First-principles data

Compound & Space group & System & Method & Remark & Result \\
\hline
galena (lead sulphide) & Fm-3m & uniaxial strain ε = -1.5% along [110] & rVV10 & - & strain-induced change in total energy 1.185 meV/atom; σ (uniaxial, tension positive) -0.921 GPa \\
β-cristobalite-type germanium oxide & I-42d & uniaxial strain ε = +2.4% along [001] & r2SCAN-L & - & strain-induced change in total energy 0.848 meV/atom; σ (uniaxial, tension positive) 0.625 GPa \\
GeSi$_2$ & Imma & -3% equibiaxial strain in (001) & PET-OMAD-S (machine-learned potential) & - & strain-induced change in total energy 16.37 meV/atom; average in-plane stress (σ$_{xx}$ + σ$_{yy}$)/2 (tensile > 0) -4.384 GPa \\
NiWO4 & P2/c & -2% biaxial strain in the (001) plane & SevenNet-0 (machine-learned potential) & not the ground state & strain-induced change in total energy 5.994 meV/atom; average in-plane stress (σ$_{xx}$ + σ$_{yy}$)/2 (tensile > 0) -4.330 GPa \\
c-boron nitride & - & +2.25% [110]/[001] shear strain & DFT-r2SCAN & - & strain-induced change in total energy 4.341 meV/atom; shear component of the stress tensor 10.51 GPa \\
β-beryllia & - & uniaxial strain ε = -0.5% along [001] & DFT-r2SCAN & - & strain-induced change in total energy 0.285 meV/atom; σ (uniaxial, tension positive) -2.185 GPa \\
2H-tin(IV) sulfide & P-3m1 & +2.25% [1-100]/[0001] shear strain & rev-vdW-DF2 & - & strain-induced change in total energy 0.355 meV/atom; shear component of the stress tensor 0.222 GPa \\
Rb2PdF5 & P4/mmm & -2.4% biaxial strain in the (100) plane & DFT-PBEsol & - & strain-induced change in total energy 6.039 meV/atom; average in-plane stress (σ$_{xx}$ + σ$_{yy}$)/2 (tensile > 0) -2.212 GPa \\
inverse Heusler FeGaMn$_2$ & F-43m & -1% equibiaxial strain in (001) & HSE12 & doubtful & strain-induced change in total energy 0.478 meV/atom; average in-plane stress (σ$_{xx}$ + σ$_{yy}$)/2 (tensile > 0) -0.234 GPa \\
2H-molybdenum ditelluride & - & +2.4% [11-20]/[0001] shear strain & vdW-DF-cx & - & strain-induced change in total energy 1.055 meV/atom; shear component of the stress tensor 0.579 GPa \\
ordered BeS$_{0.2}$Te$_{0.8}$ & R3m & +2% equibiaxial strain in (10-10) & DFT-PBEsol & - & strain-induced change in total energy 6.952 meV/atom; average in-plane stress (σ$_{xx}$ + σ$_{yy}$)/2 (tensile > 0) 2.652 GPa \\
AsGaIn$_3$P$_3$ & Pm & (001) biaxial strain, ε$_∥$ = -2.25%, ε$_⊥$ = 0 & PET-OMAD-S+D3(BJ) (machine-learned potential) & - & strain-induced change in total energy 12.84 meV/atom; average in-plane stress (σ$_{xx}$ + σ$_{yy}$)/2 (tensile > 0) -4.018 GPa \\
Al$_2$InN$_4$Sc & R3m & +0.5% equibiaxial strain in (0001) & PET-OMat-S (machine-learned potential) & - & strain-induced change in total energy 0.766 meV/atom; average in-plane stress (σ$_{xx}$ + σ$_{yy}$)/2 (tensile > 0) 2.415 GPa \\
In4AlN5 & Imm2 & +1.2% uniaxial strain along [010] & GFN1-xTB (tight binding) & - & strain-induced change in total energy 0.769 meV/atom; σ (uniaxial, tension positive) 1.238 GPa \\
ilmenite-type LN & R-3 & +1% equibiaxial strain in (0001) & DFT-PBEsol & - & strain-induced change in total energy 2.169 meV/atom; average in-plane stress (σ$_{xx}$ + σ$_{yy}$)/2 (tensile > 0) 3.102 GPa \\
HfZr2Co3Zn3In3 & Imm2 & +1.5% biaxial strain in the (001) plane & DFT-HSE06 & - & strain-induced change in total energy 2.187 meV/atom; average in-plane stress (σ$_{xx}$ + σ$_{yy}$)/2 (tensile > 0) 1.456 GPa \\